| Formula | Space group | Functional | Result |
|---|---|---|---|
| In2AlP3 | No. 119 | ensemble Monte Carlo (on r²SCAN's valleys corrected by HSE06) | fall of the electrons' velocity between the field of its maximum and twice that field at 600 K 8 %; maximum drift velocity of electrons at 600 K 0.728 10⁷ cm/s; field at which electrons reach 90% of their maximum velocity at 600 K 43 kV/cm; electron mobility along the field by Monte Carlo at 600 K 400 cm²/(V s); mean energy of electrons at 100 kV/cm and 600 K 0.333 eV; mean velocity of electrons over their first 50 nm at 100 kV/cm and 600 K 0.96 10⁷ cm/s |
| Cu2InAlS4 | No. 82 | ensemble Monte Carlo (on r²SCAN's valleys corrected by HSE06) | fall of the electrons' velocity between the field of its maximum and twice that field at 600 K 24 %; maximum drift velocity of electrons at 600 K 1.095 10⁷ cm/s; field at which electrons reach 90% of their maximum velocity at 600 K 49 kV/cm; electron mobility along the field by Monte Carlo at 600 K 260 cm²/(V s); field at the electrons' peak velocity at 600 K 71 kV/cm; mean energy of electrons at 100 kV/cm and 600 K 0.417 eV |